Calculated properties

amorphous Al2O3 with 7.2 OH per nm², reaction MoCl5 → MoCl4* + Cl* at a full inhibitor layer of dichlorodimethylsilane (bound by SiMe2Cl2 + H* → SiC2H6Cl* + HCl; 3.6 per nm²), less one molecule per cell,, 1.11 nm² cell, gas at 10 Pa; transition-state theory on optB88-vdW//r²SCAN+rVV10 (remark: not checked against measurements; one patch of a glass that a learned potential made; the slab has a lower form; with estimated vibrations); common logarithm of the forward reaction rate coefficient (per second, from the adsorbed state) at 400 °C: 0.6
dehydrated surface of amorphous SiO2 bearing strained, exposed Si centers and 1.4 free OH groups per square nanometer, reaction O-H* + HfCl4 → O-HfCl3* + HCl at a full inhibitor layer of aniline (bound by aniline → C6H6N* + H*; 1.4 per nm²), less one molecule per cell,, 1.45 nm² supercell, gas pressure 10 Pa; transition-state theory on HSE06-D3(BJ)//r²SCAN+rVV10 (remark: not checked against measurements; one patch of a glass that a learned potential made; the slab has a lower form; with estimated vibrations); common logarithm of the forward reaction rate coefficient (per second, from the adsorbed state) at 250 °C: 1.3